compound; symmetry; functional; result
Ni5PdFe3Mn; Pmm2; PBEsol; Mn–neighbour distance averaged over the 12 closest atoms 2.506 angstrom
Ir6FeMn; P4/mmm; PBEsol; "Mn–neighbour distance averaged over the 12 closest atoms 2.653 angstrom; Fe–neighbour distance averaged over the 12 closest atoms 2.669 angstrom"